First-principles data

Within DFT (PBEsol), ordered Hg0.5Cd0.5Se0.5Te0.5 (space group R3m, No. 160) (on the lattice of HgMgSeTe) (remark: without LO-TO splitting) is found to have a highest zone-center phonon frequency of 182 cm-1.

Ba4Ta2O9 (space group P63/m) (at 8 GPa) was studied in optPBE-vdW, where its theoretical band gap equals 4.13 eV.

Within DFT (PBEsol), Bi2YS4Cl (space group C2/m) is found to have a volume of 23.5 Å³/atom.

SrMoSe4 (space group I41/amd) was studied in DFT (r2SCAN), where its volume equals 33.2 Å³/atom.